First-principles data

KSc2CuO4 in C2/m, at 8 GPa by HSE03 => computed E$_{gap}$ 4.06 eV
Ga$_2$SeS in P3m1, no. 156 by PBE+D3(BJ) => computed E$_{gap}$ 1.13 eV
La$_2$AgCuSi$_2$ in P$\bar{6}$m2, no. 187 by PBE+D3 => computed E$_{gap}$ 0.00 eV
In$_2$CrF$_4$ in I4/mmm, no. 139 by HSE06 => computed E$_{gap}$ 0.00 eV